First-principles data

Ca2Cu2BiAs (P-6m2); DFT-PBEsol; enthalpy of formation: -0.61 eV/atom
Mg2Y3Lu (P4/mmm); DFT-HSE06; enthalpy of formation: -0.07 eV/atom
Nb6IrSn (Pm-3); DFT-HSE06; enthalpy of formation: -0.35 eV/atom
Ca2AlBiO6 (R3); DFT-PBEsol; enthalpy of formation: -2.36 eV/atom